{"formula": "MgO(100) slab, bare before O was replaced by 2 Cl at 0.7 per nm²", "case": "recoil ejection of Mg from the surface, kick along the outward normal to the Mg atom, which has 4 Mg-O and 1 Mg-Cl bonds to the surface and lies 2.45 Å below the highest atom, 1.41 nm² cell at 0 K", "xc": "PBEsol on r2SCAN geometries", "remark": "not checked against measurements", "neutral Mg removal energy at frozen geometry [eV]": 9.91}
{"formula": "initially bare Al(110), then modified (added Cl: 6.7 per nm²)", "case": "recoil ejection of Al from the surface, kick along the outward normal to the Al atom, which has 7 Al-Al and 2 Al-Cl bonds to the surface and lies 2.08 Å below the highest atom, 0.90 nm² cell at 0 K", "xc": "r2SCAN+rVV10 on r2SCAN geometries", "remark": "the same calculation in r2SCAN missed its lab check on differences between elements' cohesive energies", "neutral Al removal energy at frozen geometry [eV]": 4.41}
{"formula": "bare Pt(111)", "case": "recoil ejection of Pt from the surface, kick along the outward normal to the Pt atom, which has 9 Pt-Pt bonds to the surface and is outermost, 0.80 nm² cell at 0 K", "xc": "PBEsol on r2SCAN geometries", "remark": "the same calculation in r2SCAN missed its lab check on differences between elements' cohesive energies", "neutral Pt removal energy at frozen geometry [eV]": 7.94}
{"formula": "clean NiO(100)", "case": "recoil ejection of Ni from the surface, kick along the outward normal to the Ni atom, which has 5 Ni-O bonds to the surface and lies 0.01 Å below the highest atom, 1.38 nm² cell at 0 K", "xc": "PBEsol on r2SCAN geometries", "remark": "not checked against measurements", "neutral Ni removal energy at frozen geometry [eV]": 6.49}
{"formula": "initially bare Mo(110), then modified (added N: 7.2 per nm²)", "case": "recoil ejection of N from the surface, kick along the outward normal to the N atom, which has 3 N-Mo bonds to the surface and is outermost, 0.84 nm² cell at 0 K", "xc": "r2SCAN", "remark": "this method missed its lab check on differences between elements' cohesive energies", "neutral N removal energy at frozen geometry [eV]": 6.38}
{"formula": "α-Al2O3(0001) (initially bare) modified by replacing O with 2 F, 7.3 nm⁻²", "case": "recoil ejection of AlF from the surface, kick along the outward normal to the group AlF as a whole with ligands that it shared with its neighbours, which has 2 Al-O, 3 Al-F and 1 F-Al bonds to the surface and whose Al lies 1.30 Å below the highest atom, 1.37 nm² cell at 0 K", "xc": "RPBE on r2SCAN geometries", "remark": "not checked against measurements", "energy cost of removing a neutral AlF group with both fragment and surface held rigid [eV]": 11.23}
{"formula": "TiN(100) slab, bare before N was replaced by 3 Cl at 1.4 per nm²", "case": "recoil ejection of TiCl from the surface, kick along the outward normal to the group TiCl as a whole with ligands that it shared with its neighbours, which has 4 Ti-N and 3 Cl-Ti bonds to the surface and whose Ti lies 2.53 Å below the highest atom, 0.71 nm² cell at 0 K", "xc": "RPBE on r2SCAN geometries", "remark": "not checked against measurements", "energy cost of removing a neutral TiCl group with both fragment and surface held rigid [eV]": 8.39}
{"formula": "H/Si(100) at a coverage of 6.8 nm⁻² (substrate initially bare with p(2×2) buckled dimers)", "case": "recoil ejection of H from the surface, kick along the outward normal to the H atom, which has 1 H-Si bond to the surface and is outermost, 1.18 nm² cell at 0 K", "xc": "RPBE on r2SCAN geometries", "remark": "the same calculation in r2SCAN missed its lab check on differences between elements' cohesive energies", "neutral H removal energy at frozen geometry [eV]": 3.35}
{"formula": "rearranged form of fluorinated β-Ga2O3(010), with terminal F and bridging F", "case": "recoil ejection of GaF from the surface, kick along the outward normal to the group GaF as a whole with ligands that it shared with its neighbours, which has 2 Ga-O, 3 Ga-F and 1 F-Ga bonds to the surface and whose Ga lies 1.57 Å below the highest atom, 1.37 nm² cell at 0 K", "xc": "r2SCAN+rVV10 on r2SCAN geometries", "remark": "not checked against measurements", "energy cost of removing a neutral GaF group with both fragment and surface held rigid [eV]": 11.04}
{"formula": "initially clean monoclinic HfO2(-111) with 6.9 S per nm² substituted for O", "case": "recoil ejection of Hf from the surface, kick along the outward normal to the Hf atom, which has 5 Hf-S bonds to the surface and lies 1.21 Å below the highest atom, 1.31 nm² cell at 0 K", "xc": "r2SCAN", "remark": "not checked against measurements", "neutral Hf removal energy at frozen geometry [eV]": 16.43}
{"formula": "GaAs(100)-(2×2), ending in As-S pairs", "case": "recoil ejection of As from the surface, kick along the outward normal to the As atom, which has 2 As-Ga and 1 As-S bonds to the surface and is outermost, 1.28 nm² cell at 0 K", "xc": "r2SCAN", "remark": "not checked against measurements", "neutral As removal energy at frozen geometry [eV]": 5.08}
{"formula": "bare tetragonal SrTiO3(001), TiO2-ended", "case": "recoil ejection of O from the surface, kick along the outward normal to the O atom, which has 2 O-Sr and 2 O-Ti bonds to the surface and is outermost, 1.21 nm² cell at 0 K", "xc": "r2SCAN", "remark": "not checked against measurements", "neutral O removal energy at frozen geometry [eV]": 8.81}
{"formula": "initially bare β-Si3N4(10-10), then modified (2 N replaced by 3 O: 0.8 per nm²)", "case": "recoil ejection of SiO from the surface, kick along the outward normal to the group SiO as a whole with ligands that it shared with its neighbours, which has 3 Si-N and 1 O-Si bonds to the surface and whose Si lies 1.21 Å below the highest atom, 1.32 nm² cell at 0 K", "xc": "r2SCAN", "remark": "not checked against measurements", "energy cost of removing a neutral SiO group with both fragment and surface held rigid [eV]": 12.02}
{"formula": "H/Si0.5Ge0.5(100)-(2×1) at a coverage of 1 H per dimer atom", "case": "recoil ejection of SiH from the surface, kick 50° from the outward normal at a random open azimuth to the group SiH as a whole, which has 3 Si-Ge bonds to the surface and whose Si lies 1.47 Å below the highest atom, 1.22 nm² cell at 0 K", "xc": "PBEsol on r2SCAN geometries", "remark": "not checked against measurements", "energy cost of removing a neutral SiH group with both fragment and surface held rigid [eV]": 6.53}
{"formula": "reconstructed OH-terminated amorphous InGaZnO4 surface after OH-to-F exchange at 6.9 nm⁻²", "case": "recoil ejection of GaF from the surface, kick along the outward normal to the group GaF as a whole with ligands that it shared with its neighbours, which has 3 Ga-O, 1 Ga-F and 1 F-In bonds to the surface and whose Ga lies 1.70 Å below the highest atom, 1.16 nm² cell at 0 K", "xc": "RPBE on r2SCAN geometries", "remark": "not checked against measurements; a learned potential made the glass", "energy cost of removing a neutral GaF group with both fragment and surface held rigid [eV]": 7.24}
{"formula": "initially clean W(110) with 4.7 O atoms added per nm²", "case": "recoil ejection of WO2 from the surface, kick along the outward normal to the group WO2 as a whole with ligands that it shared with its neighbours, which has 10 W-W and 4 O-W bonds to the surface and whose W lies 1.15 Å below the highest atom, 0.85 nm² cell at 0 K", "xc": "r2SCAN+rVV10 on r2SCAN geometries", "remark": "the same calculation in r2SCAN missed its lab check on differences between elements' cohesive energies", "energy cost of removing a neutral WO2 group with both fragment and surface held rigid [eV]": 17.18}
{"formula": "monolayer of MoS2, then modified (S replaced by Cl: 8.6 per nm²)", "case": "recoil ejection of MoCl from the surface, kick along the outward normal to the group MoCl as a whole with ligands that it shared with its neighbours, which has 3 Mo-S, 2 Mo-Cl and 2 Cl-Mo bonds to the surface and whose Mo lies 1.97 Å below the highest atom, 1.40 nm² cell at 0 K", "xc": "r2SCAN+rVV10 on r2SCAN geometries", "remark": "not checked against measurements", "energy cost of removing a neutral MoCl group with both fragment and surface held rigid [eV]": 9.47}
{"formula": "bare monoclinic WO3(001) slab", "case": "recoil ejection of WO from the surface, kick along the outward normal to the group WO as a whole, which has 5 W-O bonds to the surface and whose W lies 1.65 Å below the highest atom, 1.08 nm² cell at 0 K", "xc": "PBEsol on r2SCAN geometries", "remark": "not checked against measurements", "energy cost of removing a neutral WO group with both fragment and surface held rigid [eV]": 19.76}
{"formula": "clean NiAl(110)", "case": "recoil ejection of Ni from the surface, kick along the outward normal to the Ni atom, which has 4 Ni-Ni and 6 Ni-Al bonds to the surface and lies 0.17 Å below the highest atom, 0.92 nm² cell at 0 K", "xc": "r2SCAN+rVV10 on r2SCAN geometries", "remark": "not checked against measurements", "neutral Ni removal energy at frozen geometry [eV]": 6.17}
{"formula": "initially bare cubic TaN(100), then modified (added F: 7.8 per nm²)", "case": "recoil ejection of F from the surface, kick along the outward normal to the F atom, which has 1 F-Ta bond to the surface and is outermost, 0.77 nm² cell at 0 K", "xc": "RPBE on r2SCAN geometries", "remark": "not checked against measurements", "neutral F removal energy at frozen geometry [eV]": 5.53}
{"formula": "initially clean Ru(10-10) with 13.1 O atoms added per nm²", "case": "recoil ejection of RuO from the surface, kick along the outward normal to the group RuO as a whole with ligands that it shared with its neighbours, which has 8 Ru-Ru, 2 Ru-O and 2 O-Ru bonds to the surface and whose Ru lies 1.59 Å below the highest atom, 0.92 nm² cell at 0 K", "xc": "PBEsol on r2SCAN geometries", "remark": "the same calculation in r2SCAN missed its lab check on differences between elements' cohesive energies", "energy cost of removing a neutral RuO group with both fragment and surface held rigid [eV]": 10.55}
{"formula": "initially bare Ge(100), with buckled dimers (p(2×2)), then modified (added F: 6.3 per nm²)", "case": "recoil ejection of GeF from the surface, kick along the outward normal to the group GeF as a whole, which has 3 Ge-Ge bonds to the surface and whose Ge lies 1.64 Å below the highest atom, 1.28 nm² cell at 0 K", "xc": "r2SCAN+rVV10 on r2SCAN geometries", "remark": "the same calculation in r2SCAN missed its lab check on differences between elements' cohesive energies", "energy cost of removing a neutral GeF group with both fragment and surface held rigid [eV]": 4.90}
{"formula": "diamond(111), with one H on each top C atom", "case": "recoil ejection of C from the surface, kick along the outward normal to the C atom, which has 4 C-C bonds to the surface and lies 1.59 Å below the highest atom, 0.88 nm² cell at 0 K", "xc": "PBEsol on r2SCAN geometries", "remark": "the same calculation in r2SCAN missed its lab check on differences between elements' cohesive energies", "neutral C removal energy at frozen geometry [eV]": 16.34}
{"formula": "clean Fe(100) surface", "case": "recoil ejection of Fe from the surface, kick along the outward normal to the Fe atom, which has 9 Fe-Fe bonds to the surface and is outermost, 0.65 nm² cell at 0 K", "xc": "PBEsol on r2SCAN geometries", "remark": "the same calculation in r2SCAN missed its lab check on differences between elements' cohesive energies", "neutral Fe removal energy at frozen geometry [eV]": 6.18}